{"compound": "HfTiSnSe₃S₃", "space_group": "Cm", "method": "rev-vdW-DF2", "mixing enthalpy with respect to Cm HfTiSnS₆ and Cm HfTiSnSe₆ [meV per atom]": 14.03}